L12 Fe<sub>3</sub>Ge, Ga<sub>Ge</sub> defect, substitution level 1/8
functional: r2SCAN+rVV10
density of states within about 0.4 eV of the Fermi level: 0.459 states/eV per atom
spin polarisation near the Fermi level: -2.39 %
net spin moment of the cell: 61.39 μB
largest spin moment on one atom: 2.704 μB